Calculated properties

| Compound | Symmetry | Theory | Cohesive energy [eV per atom] |
|---|---|---|---|
| A15 AlNb₃ | Pm3̄n | r²SCAN | 5.95 |
| TaBiO₄ | Pnna | r²SCAN | 5.99 |
| Pb₂V₃O₁₈Se₅ | Pnma | r²SCAN | 4.48 |
| corundum-type Ta₂Mg₄O₉ | P3̄c1 | r²SCAN | 6.32 |